| Formula | System | Functional | Remark | Result |
|---|---|---|---|---|
| Mo(110) (clean surface) | tris(tert-butoxy)(hydroxy)silane adsorbed on a full inhibitor layer of butanethiol (bound by BuSH → C4H9S* + ½ H2; 5.9 per nm²), less one molecule per cell,, 1.54 nm² cell | optB88-vdW//r²SCAN+rVV10 | not checked against measurements | E_ads of the molecule (negative = bound) -1.04 eV |
| amorphous Al2O3 with 7.2 F per nm² | reaction Ru(PhEt)(Et-chd) → Ru(PhEt)* + Et-chd (Ru(PhEt)(Et-chd) = (1-ethyl-1,4-cyclohexadiene)(ethylbenzene)ruthenium), 1.11 nm² cell, gas at 10 Pa | transition-state theory on HSE06-D3(BJ)//r²SCAN+rVV10 | not checked against measurements; one patch of a glass that a learned potential made; the slab has a lower form | Arrhenius-form activation energy for release of the gaseous product from the surface at 250 °C 0.45 eV; log10[k_des(product) (s⁻¹)] at 250 °C 12.0 |
| H/Si(110) (1 H on each first-layer Si) | reaction Si-H* + MoOCl4 → Si-Cl* + MoHOCl3, 1.25 nm² cell, gas at 10 Pa | transition-state theory on optB88-vdW//r²SCAN+rVV10 | r2SCAN+rVV10 missed its lab check on sticking probabilities; an electron probably moves on adsorption; the path was followed in a higher electronic state; with estimated vibrations | log10 of the net rate per site in s⁻¹ at 150 °C, ignoring competing reactions -8.3; log10 of the net rate per site in s⁻¹ at 250 °C, ignoring competing reactions -6.8; log10 of the net rate per site in s⁻¹ at 350 °C, ignoring competing reactions -5.8; log10 of the net rate per site in s⁻¹ at 450 °C, ignoring competing reactions -5.0 |
| Ru(0001) (clean surface) | reaction [C5H14NSi]* + HfCp(NMe2)3 → NMe2* + [C5H14NSi]Hf(C5H5)(NMe2)2* (HfCp(NMe2)3 = (cyclopentadienyl)tris(dimethylamido)hafnium) at a full inhibitor layer of (dimethylamino)trimethylsilane (bound by SiMe3(NMe2) → SiC5H14N* + ½ H2; 1.9 per nm²), 1.57 nm² cell | rev-vdW-DF2//r²SCAN+rVV10 | not checked against measurements; from a constrained structure, not a true saddle | barrier height measured from the adsorbed state 3.35 eV |
| amorphous Si3N4 surface with 4.3 F atoms and 4.3 NH groups per nm² | reaction N-H* + Ru(EtCp)2 → N-Ru(EtCp)* + EtCpH (Ru(EtCp)2 = bis(ethylcyclopentadienyl)ruthenium), 1.16 nm² cell | optB88-vdW//r²SCAN+rVV10 | r2SCAN+rVV10 missed its lab check on barriers; crowded by its periodic images; its edge-sharing tetrahedra may be unusually reactive; one patch of a glass that a learned potential made; the slab has a lower form | barrier height measured from the adsorbed state 2.45 eV |
| amorphous Ta2O5 surface with 4.7 OH per nm², after dissociative adsorption Mo(cht)(CO)3 → Mo(cht)(CO)2* + CO | reaction Mo(cht)(CO)2* + H2 → Mo(cht)(CO)2(H2) (which leaves the surface), 1.27 nm² cell, gas at 10 Pa | transition-state theory on optB88-vdW//r²SCAN+rVV10 | not checked against measurements; one patch of a glass that a learned potential made; the slab has a lower form | log10 of the net rate per site in s⁻¹ at 150 °C, ignoring competing reactions -9.8; log10 of the net rate per site in s⁻¹ at 250 °C, ignoring competing reactions -6.1; log10 of the net rate per site in s⁻¹ at 350 °C, ignoring competing reactions -3.6; log10 of the net rate per site in s⁻¹ at 450 °C, ignoring competing reactions -2.0 |
| Cu(111) (clean surface) | tricarbonyl(1,3-cyclohexadiene)ruthenium adsorbed on a full inhibitor layer of pyridine (bound by pyridine → C5H4N* + ½ H2; 4.7 per nm²), 1.48 nm² cell, gas at 10 Pa | transition-state theory on optB88-vdW//r²SCAN+rVV10 | not checked against measurements; with estimated vibrations | log10(θ) at adsorption-desorption equilibrium for the intact molecule, 250 °C, reactions ignored -9.5 |
| bare NiSi(010) slab cut from the Pnma cell with b as its shortest edge | tetrakis(dimethylamido)hafnium adsorbed, 1.13 nm² cell | r²SCAN+rVV10 | crowded by its periodic images; the slab has a lower form | d(N_ads–Si_surf), shortest 1.86 Å; d(Hf_ads–Si_surf), shortest 2.97 Å; maximum relative elongation of the molecule's Hf–N bonds on adsorption 17 %; Bader net charge of the adsorbate -0.39 e |
| amorphous SiO2 with 4.1 OH/nm² | reaction [C6H5O]* + Ru(EtCp)2 → EtCp* + [C6H5O]Ru(EtCp) (Ru(EtCp)2 = bis(ethylcyclopentadienyl)ruthenium) at a full inhibitor layer of phenol (bound by phenol + OH* → C6H5O* + H2O; 4.1 per nm²), less one molecule per cell,, 1.45 nm² cell, gas at 10 Pa | transition-state theory on optB88-vdW//r²SCAN+rVV10 | not checked against measurements; from a constrained structure, not a true saddle; one patch of a glass that a learned potential made; the slab has a lower form; with estimated vibrations | Arrhenius activation energy of the surface reaction starting from the adsorbed state at 250 °C 4.55 eV; log10(k/s⁻¹) from the adsorbed state at 250 °C -32.7; base-10 logarithm of the reactive sticking coefficient, 250 °C -41.1 |
| disordered RuO2 layer on Ru(0001), with 3.8 OH per nm² (a model of ruthenium's native oxide) | reaction CoCp2 → C10H9Co* + H* (by C-H scission, and then H2O leaves to the gas, taking the surface's OH with it; CoCp2 = bis(cyclopentadienyl)cobalt), 1.57 nm² cell | rev-vdW-DF2//r²SCAN+rVV10 | not checked against measurements; its electronic state is in doubt; one patch of a glass that a learned potential made | final-state energy with products adsorbed, relative to reactants at infinite separation -1.26 eV; reaction energy between isolated reactants and isolated products -1.08 eV; reaction energy for desorption of the gaseous product 0.17 eV |
| bare (100) face of TiN | reaction Ru(tmm)(CO)3 → Ru(tmm)(CO)2* + CO* (Ru(tmm)(CO)3 = tricarbonyl(trimethylenemethane)ruthenium) at a full inhibitor layer of pinacolborane (bound by HBpin → HBpin*; 2.2 per nm²), 1.78 nm² cell | r²SCAN+rVV10 | not checked against measurements | final-state energy with products adsorbed, relative to reactants at infinite separation 0.58 eV |
| W(110) (clean surface) | triethylaluminium adsorbed on a full inhibitor layer of butanethiol (bound by BuSH → C4H9S* + ½ H2; 6.1 per nm²), less one molecule per cell,, 1.48 nm² cell | transition-state theory on rev-vdW-DF2//r²SCAN+rVV10 | not checked against measurements; its electronic state is in doubt; the reference layer relaxed to a lower form; with estimated vibrations | log10 k_des (k_des in s⁻¹) for desorption of the intact molecule at 150 °C 12.8 |
| distorted bare cubic TaN(100) surface | tetrakis(dimethylamido)hafnium adsorbed on a full inhibitor layer of aniline (bound by aniline → C6H6N* + ½ H2; 3.9 per nm²), less one molecule per cell,, 1.54 nm² cell | transition-state theory on r²SCAN+rVV10 | not checked against measurements; its electronic state is in doubt; the ideal slab's distortion is peculiar to this cell; with estimated vibrations | molecular desorption activation energy from the local Arrhenius slope at 250 °C 1.08 eV; log10(ν_des / s⁻¹) for desorption of the intact molecule at 250 °C 19.1; log10 k_des (k_des in s⁻¹) for desorption of the intact molecule at 150 °C 6.2; log10 k_des (k_des in s⁻¹) for desorption of the intact molecule at 250 °C 8.7; log10 k_des (k_des in s⁻¹) for desorption of the intact molecule at 350 °C 10.3 |
| amorphous HfO2 with 6.7 OH/nm² | HfCl4 adsorbed on a full inhibitor layer of butyl(dimethylamino)dimethylsilane (bound by SiMe2(nBu)(NMe2) + H* → SiC6H15* + C2H7N; 2.5 per nm²), less one molecule per cell,, 1.19 nm² cell, gas at 10 Pa | transition-state theory on ωB97M-V//r²SCAN+rVV10 | not checked against measurements; one patch of a glass that a learned potential made; with estimated vibrations | log10(θ) at adsorption-desorption equilibrium for the intact molecule, 250 °C, reactions ignored 0.0 |
| bare Si-Co-Si-terminated CoSi2(111) surface | reaction [C6H6N]* + Ru(tmm)(CO)3 → [C6H6N]Ru(tmm)(CO)2* + CO (Ru(tmm)(CO)3 = tricarbonyl(trimethylenemethane)ruthenium) at a full inhibitor layer of aniline (bound by aniline → C6H6N* + H*; 3.6 per nm²), 1.10 nm² cell | rev-vdW-DF2//r²SCAN+rVV10 | not checked against measurements; from a constrained structure, not a true saddle | ETS − E(separated reactants) 4.79 eV; barrier height measured from the adsorbed state 5.31 eV |
| hydroxylated rutile SnO2(110), with 4.7 terminal OH and 4.7 bridging OH per nm² | reaction O-H* + HfCl4 → O-HfCl3* + HCl, 1.29 nm² cell, gas at 10 Pa | transition-state theory on r²SCAN+rVV10 | this method missed its lab check on sticking probabilities; sensitive to the slab's thickness | log10 of the net rate per site in s⁻¹ at 150 °C, ignoring competing reactions 2.3; log10 of the net rate per site in s⁻¹ at 250 °C, ignoring competing reactions 3.8; log10 of the net rate per site in s⁻¹ at 350 °C, ignoring competing reactions 4.1; log10 of the net rate per site in s⁻¹ at 450 °C, ignoring competing reactions 4.0 |